orthorhombic Ga2PbZnBa [Imm2, No. 44] / hybrid DFT (HSE06) / bulk elastic modulus 44 GPa
Mn2Co4AlGe [R-3m] / DFT (r2SCAN) / bulk elastic modulus 204 GPa